Calculated properties

Compound	Symmetry	Case	Functional	Remark	Result
hydroxylated m-ZrO<sub>2</sub>(-111) with 4.5 × 10¹⁴ bridging OH/cm²	-	reaction O-H* + HfCl4 → O-HfCl3* + HCl at a full inhibitor layer of butanal (bound by butanal + H* → C4H9O*; 3.0 per nm²), 1.33 nm² cell, gas at 10 Pa	transition-state theory on optB88-vdW//r2SCAN+rVV10	not checked against measurements; a lower path may exist; from a constrained structure, not a true saddle; other bonds change too; the top may be a constrained point on the way into the layer; with estimated vibrations	log10(r<sub>net</sub> / s⁻¹) per site at 150 °C, competing reactions neglected -2.5; log10(r<sub>net</sub> / s⁻¹) per site at 250 °C, competing reactions neglected -0.1; log10(r<sub>net</sub> / s⁻¹) per site at 350 °C, competing reactions neglected -0.1
*SiCl<sub>3</sub>CH<sub>3</sub> → *SiCl<sub>2</sub>CH<sub>3</sub> + *Cl over Ir(111)	-	-	RPBE//rev-vdW-DF2	not checked against measurements	energy change of the surface reaction, each species adsorbed on its own -0.78 eV
3C polytype of SiC (F-43m) with boron substituting for 6.25% of the carbon at a dopant density of 3.0×10²¹ cm⁻³	-	periodic array of neutral dopants, at the undoped r2SCAN lattice, no spin-orbit coupling	LAK on r2SCAN geometries	not checked against measurements	doping-induced shift of the lowest sublevel of the split valence band edge -0.631 eV; spectral weight of the lowest sublevel of the split valence band edge 24 %; doping-induced shift of the second-lowest sublevel of the split valence band edge 0.475 eV; spectral weight of the second-lowest sublevel of the split valence band edge 74 %
Nb2AlC MAX phase	P63/mmc	-	RPBE	not checked against measurements	spin-summed Fermi surface area 22.5 Å⁻²; v<sub>F</sub> (Fermi-surface average) 5.50 ×10⁵ m/s; N(E<sub>F</sub>) 0.463 states/(eV atom)
the gas-phase reaction Co(CH2CHCH2)(CO)3 → Co(CH2CHCH2)(CO)2 + CO	-	-	r2SCAN+rVV10//PBE0-D3(BJ)	the same calculation in ωB97M-V missed its lab check	ΔH<sub>r</sub>(T = 298 K) 134.1 kJ mol⁻¹
surface step MoO(OH)* + H* → MoO* + H<sub>2</sub>O* on the (321) face of molybdenum	-	-	r2SCAN+rVV10//rev-vdW-DF2	the same calculation in rev-vdW-DF2 missed its lab check; only an estimate, as no saddle converged	E<sub>TS</sub> − E<sub>IS</sub>, with the reactants adsorbed separately as the initial state 1.45 eV
reaction CoCp2* → Co(Cp)* + (Cp)* on Co(0001)	-	-	rev-vdW-DF2	this method missed its lab check; it probably has a faster way to split; the saddle is mainly another motion than the bond's breaking	activation barrier relative to the adsorbed reactant 1.00 eV; E<sub>TS</sub> relative to the gas-phase reactant -0.41 eV
α-Al2O3	R-3c	vacancy of O next to a vacancy of O, charge -1, spin 1/2, about Ci symmetry, nucleus: O with 4 Al at 1.86 to 1.96 Å, 3.84 Å from the atom with the most spin, mean of 2 alike	HSE06	-	oxygen-17 hyperfine interaction tensor eigenvalue closest to zero -13.7 MHz; intermediate-magnitude principal value of the ¹⁷O hyperfine tensor -13.7 MHz; ¹⁷O principal hyperfine coupling constant (largest in magnitude) -17.3 MHz; core contribution to the ¹⁷O Fermi contact term 0.57 MHz
gas-phase dissociation InMe3(C2H4) → InMe3 + C2H4	-	-	PBE0-D3(BJ)//ωB97X-D3(BJ)	not checked against measurements	ΔE<sub>diss</sub>(0 K) 0.27 eV
amorphous HfO<sub>2</sub> film surface with an areal OH density of 6.7/nm²	-	reaction Ru(tmm)(CO)3 → Ru(tmm)(CO)2* + CO (Ru(tmm)(CO)3 = tricarbonyl(trimethylenemethane)ruthenium) at a full inhibitor layer of butylphosphonic acid (bound by BuPO3H2 + OH* → PC4H10O3* + H2O; 3.3 per nm²), 1.19 nm² cell, gas at 10 Pa	transition-state theory on r2SCAN+rVV10	not checked against measurements; a higher saddle may lie on the way; an unconfirmed saddle; an upper limit; assumes that the by-product leaves freely; one patch of a glass that a learned potential made; the final products' energy is unknown; with estimated vibrations	log10(r<sub>net</sub> / s⁻¹) per site at 150 °C, competing reactions neglected -33.6; log10(r<sub>net</sub> / s⁻¹) per site at 250 °C, competing reactions neglected -27.3; log10(r<sub>net</sub> / s⁻¹) per site at 350 °C, competing reactions neglected -22.9
the gas-phase ion-pair formation e⁻ + RhCp(C2H4)(CO) → Rh(C2H4)(CO)⁺ + Cp⁻ + e⁻	-	-	r2SCAN-D4//ωB97X-D3(BJ)	not checked against measurements; a ground state's spin is unsure	thermodynamic threshold energy at 0 K 9.20 eV
Ni(iPr-amd)2 adsorbed on Al/Ni-terminated NiAl(110) precovered with 12.2 Al per nm²	-	1.64 nm² cell, iPr-amd: N,N'-diisopropylacetamidinate	RPBE//rev-vdW-DF2	the same calculation in rev-vdW-DF2 missed its lab check on clean surfaces; it binds differently on the clean surface	adsorption energy difference from the bare surface (positive if weaker) -0.47 eV
O interstitial in amorphous In-Zn-O (In:Zn = 1:3)	-	at a site where it rests at charge 0 as a peroxide ion, with O bonded to Zn at 2.06 Å, Zn at 2.06 Å, In at 2.40 Å, and O bonded to Zn at 1.96 Å, Zn at 2.16 Å, Zn at 2.24 Å	DD-PBE0	a learned potential made the glass; not checked against measurements, and a related check on crystals missed; a single hole may be bound too weakly; one site in one model; a lower form of another sort isn't counted	E<sub>CBM</sub> - E(0/-) -0.03 eV; acceptor ionization energy (0/-) 2.87 eV
Ru substituting for Si at the Σ11 (113)[1-10] symmetric tilt grain boundary in fluorite CoSi2	-	one solute atom per 0.94 nm²	RPBE	not checked against measurements; the fracture surfaces are metastable	Rice-Wang change in work of separation per solute atom, solute at its most stable site on either fracture surface (negative if embrittling) -0.40 eV
TaN	#187	interstitial fluorine (F<sub>i</sub>) diffusion	PBEsol on rescaled r2SCAN geometries	not checked against measurements; a lower path may have been missed	migration energy E<sub>m</sub> along [001] excluding zero-point energy 3.24 eV; diffusion barrier along [001] with r2SCAN zero-point correction 3.20 eV
ZnO	-	Mg<sub>Zn</sub>–V<sub>Zn</sub> center, charge 0, spin 1, about C1 symmetry, nucleus: Zn with 4 O at 1.93 to 2.01 Å, 2.01 Å from the atom with the most spin	PBEsol on HSE06 geometries	-	⁶⁷Zn quadrupolar coupling constant C<sub>Q</sub> 7.97 MHz; net unpaired spin inside the atomic Voronoi polyhedron 0.019 electrons
gas-phase dissociative electron attachment e⁻ + CoEt(CO)3 → Co(CO)3⁻ + C2H5	-	-	ωB97M-V//ωB97X-D3(BJ)	not checked against measurements; the double hybrid and the other functionals disagree	thermodynamic threshold energy at 0 K 0.40 eV
β-Si3N4(0001) with 6.0 F and 6.0 NH per nm²	-	recoil ejection of NH from the surface, kick along the outward normal to the group NH as a whole, which has 2 N-Si bonds to the surface and whose N lies 1.32 Å below the highest atom, 1.50 nm² cell at 0 K, one trajectory after a recoil of 12.06 eV	r2SCAN molecular dynamics	-	potential energy change at 65.06 fs 9.88 eV; potential energy change at 84.9 fs 9.02 eV; potential energy change at 105.01 fs 8.37 eV
reaction [GaCl<sub>2</sub>(H<sub>2</sub>O)<sub>4</sub>]⁺ ⇌ [GaCl<sub>2</sub>(OH)(H<sub>2</sub>O)<sub>2</sub>] + H<sub>2</sub>O + H⁺ in aqueous solution	-	-	r2SCAN-D4/SMD//B3LYP-D4 with 12 explicit outer waters	the same calculation in ωB97M-V/SMD missed its lab check; the method's mean absolute error on like measurements is 2.6 log units	acid dissociation constant (pKa) at 25 °C 0.6
clean (0001) surface of ruthenium	-	reaction C4H9S* → C4H8 + SH* at a full inhibitor layer of butanethiol (bound by BuSH → C4H9S* + ½ H2; 5.7 per nm²), 1.57 nm² cell	rev-vdW-DF2//r2SCAN+rVV10	r2SCAN+rVV10 missed its lab check on layers' densities and losses; a lower path may exist	kinetic barrier 1.62 eV
gas-phase ion-pair dissociation e⁻ + MoF(NH<sub>2</sub>) → Mo(NH<sub>2</sub>)⁺ + F⁻ + e⁻	-	-	ωB97M-V//ωB97X-D3(BJ)	not checked against measurements	thermodynamic threshold energy at 0 K 9.00 eV
a-Ga-Zn-O (cation ratio Ga:Zn = 2:1)	-	O atom (neighbours Ga at 1.85 Å (which has 4 O), Ga at 1.87 Å (4 O), Ga at 1.88 Å (3 O); 3.3 Å from the defect) at an O vacancy holding one H (charge 0; as H on metal; the missing O was bonded to 3 Ga; nearest metals Ga at 1.7 Å, Ga at 1.7 Å, Ga at 2.0 Å, Ga at 3.3 Å and Zn at 3.4 Å)	HSE06 on r2SCAN geometries	not checked against measurements; a learned potential made the glass; this form is never the stable one in HSE06	¹⁷O Fermi contact term -49.8 MHz; ¹⁷O HFC tensor principal value of least magnitude -44.1 MHz; ¹⁷O hyperfine principal value (intermediate in magnitude) -44.4 MHz; largest-magnitude ¹⁷O A-tensor principal component -60.8 MHz
aqueous half-reaction [Fe(NH3)3(H2O)3]³⁺ + e⁻ ⇌ [Fe(NH3)3(H2O)3]²⁺	-	-	ωB97M-V/SMD//B3LYP-D4 with 12 explicit outer waters	the method's mean absolute error on like measurements is 0.19 V	standard reduction potential vs. SHE 1.00 V
CuAl2	I4/mcm	F-O pair (interstitial F and interstitial O), θ phase structure, 96-site supercell	r²SCAN	not checked against measurements	binding energy E<sub>b</sub> in the most energetically favorable arrangement identified (positive values indicate attraction) 0.326 eV
cubic SiP<sub>2</sub>	-	-	rev-vdW-DF2	-	minimum P-P distance 2.173 Å; minimum P-Si distance 2.413 Å
bare TiN(100) versus amorphous Al2O3 with 7.2 OH per nm²	-	initial uptake of Mo(C6H6)2 after the inhibitor acetic acid (100 Pa; a full layer wherever it stays), precursor at 10 Pa	transition-state theory on optB88-vdW//r2SCAN+rVV10 (no better than guessing on published processes)	r2SCAN+rVV10 missed its lab check on sticking probabilities; first steps on ideal surfaces, not a film's selectivity; one patch of a glass that a learned potential made; the slab has a lower form; this approach missed its lab check on selectivity; uptake on Al2O3 is rough; uptake on TiN(100) is rough	decades of uptake selectivity, TiN(100) over Al<sub>2</sub>O<sub>3</sub>, at 150 °C -25.7; decades of uptake selectivity, TiN(100) over Al<sub>2</sub>O<sub>3</sub>, at 250 °C -21.3; decades of uptake selectivity, TiN(100) over Al<sub>2</sub>O<sub>3</sub>, at 350 °C -18.1
isolated Mo adatom on Cu(100) whose top layer contains Zr at a fraction of 1/4	-	-	transition-state theory on RPBE	not checked against measurements; the adatom is metastable, as it's lower once it enters or rearranges the surface; functionals disagree on its spin; the added element's arrangement is assumed; the prefactor is assumed, and may be tenfold off; only a scale, as the barrier is under 3 kT	adatom-surface atom exchange rate per path at 25 °C 4.7e+12 s⁻¹; adatom-surface atom exchange rate per path at 100 °C 6.3e+12 s⁻¹; adatom-surface atom exchange rate per path at 250 °C 9.3e+12 s⁻¹; adatom-surface atom exchange rate per path at 400 °C 1.2e+13 s⁻¹
amorphous In-Zn oxide (In:Zn = 2:1)	-	O vacancy (charge +2)	r²SCAN	not checked against measurements; a learned potential made the glass; without the cell's charged background, about 0.2 eV higher per unit of positive charge; with the core hole its sign may differ; some sites include a lasting rearrangement of the glass	initial-state O 1s BE shift (avg. over O within 4 Å of the defect vs. same atoms without it, avg. of 8 sites) 0.20 eV; initial-state O 1s binding energy shift (averaged over O atoms within 4 Å of the defect, relative to the same atoms in the defect-free structure, minimum of 8 sites) 0.14 eV; maximum over 8 defect sites of the mean initial-state O 1s core-level binding-energy shift of O atoms within 4 Å of the defect, relative to the same atoms without the defect 0.26 eV
the Σ39 (752)[-111] symmetric tilt grain boundary in bcc W	-	-	r²SCAN	not checked against measurements	work of separation into two free surfaces 4.85 J/m^2
As3≡Ga• dangling bond near the HfO<sub>2</sub>/GaAs(110) interface	-	1.0 Å into the GaAs from interface 1, the upper (110) face of GaAs against HfO2, total charge 0, reaction: Ga• + H2 → Ga-H + H	HSE06	one path at one site in one model; the H2 is bound to the site; the released atom ends up bonded, not free; an end point may not be fully relaxed; not checked against measurements	IS energy referenced to the separated reactants, neutral dangling bond and gas-phase H<sub>2</sub> 0.44 eV; saddle-point energy relative to the neutral dangling bond and H<sub>2</sub> at infinite separation 1.17 eV; energy of the separated products relative to the separated reactants 1.44 eV
addition reaction MoO<sub>2</sub>I<sub>2</sub> + CH<sub>3</sub>OH → Mo(OHCH<sub>2</sub>O)(OH)I<sub>2</sub> in the gas phase	-	-	PW6B95-D3(BJ) on a saddle from the learned potential OrbMol-v2	not checked against measurements; DFT didn't confirm this saddle	electronic energy of the singlet transition state relative to the separated reactants 238.9 kJ mol⁻¹
La<sub>2</sub>MgCu<sub>2</sub>	#127	r2SCAN structure	r2SCAN + spin-orbit coupling + Boltzmann transport with a constant mean free path	not checked against measurements	orbital magnetoresistance with the field perpendicular to the current (three-axis average, field × mean free path = 100 T nm) 4.3 %; orbital magnetoresistance with the field perpendicular to the current (three-axis average, field × mean free path = 1000 T nm) 98 %; longitudinal orbital MR (three-axis average, field × mean free path = 100 T nm) 1.3 %; longitudinal orbital MR (three-axis average, field × mean free path = 1000 T nm) 22 %